At the r2SCAN meta-GGA level, hexagonal Rh6HfGe3P (P-6m2, hexagonal) shows a closest Rh–P contact distance of 2.36 Å, a closest Rh–Ge contact distance of 2.39 Å and a closest Hf–Ge contact distance of 3.02 Å.

At the r2SCAN meta-GGA level, trigonal Zn4CdS5 (P3m1, trigonal) shows an energy offset between the first and second valence bands of 0.00 eV.

At the r2SCAN meta-GGA level, monoclinic CrCuNaS3 (P21/m, monoclinic) shows a μ_Cu of -0.16 Bohr magnetons and a μ_Cr of 2.66 Bohr magnetons.

At the r2SCAN+rVV10 level, orthorhombic AuCeTlSe3 (Cmcm, orthorhombic) shows a convex hull distance ΔE_hull of 23 meV/atom, a cohesive energy of 4.19 eV/atom, a ρ of 8.12 g/cm3 and a ΔH_f (incl. SOC) of -1.060 eV/atom.

At the r2SCAN+rVV10 level, monoclinic TiRhTe4 (C2/m, monoclinic) shows an interband contribution to ε_2 at 0.5 eV of 11, an interband contribution to ε_2 at 0.75 eV of 11, an interband contribution to ε_2 at 1 eV of 11, an interband contribution to ε_2 at 1.25 eV of 14, an interband contribution to ε_2 at 1.5 eV of 16 and an interband contribution to ε_2 at 2 eV of 16.

According to r2SCAN meta-GGA, orthorhombic Ni3Dy2B6 (Cmmm, orthorhombic) has a ΔE_f of -0.63 eV/atom.

According to r2SCAN meta-GGA, hexagonal Cu3Pt2Sr (P6/mmm, hexagonal) has a DOS at the Fermi level of 0.32 per eV per atom.

At the r2SCAN+rVV10 shifted to the HSE06 gap level, triclinic C22H16N2O12 (P-1, triclinic) shows a n (λ = 589 nm, E at 29° to a) of 1.49, a refractive index n for 589 nm light polarised at 30° to the c axis of 1.94 and an index of refraction at 14° to the b-axis for a wavelength of 589 nm of 1.95.